DFT results

Crystal & System & Theory & Average Zr–O(carboxyl) bond length [Å] & Zr–O(H) bond length (avg.) [Å] & d$_{avg}$(Zr–OH₂) [Å] & Number of solute–outer water hydrogen bonds with the solute as donor & Number of hydrogen bonds accepted from outer-sphere water molecules \\
\hline
aqueous [Zr(C2H3O2)(OH)2(H2O)5]⁺ & dodecahedral, singlet, ligand bound by 1 carboxyl O; ligand, in any protonation state: acetate & B3LYP-D4/C-PCM with 12 explicit outer waters & 2.159 & 2.083 & 2.331 & 10 & 5 \\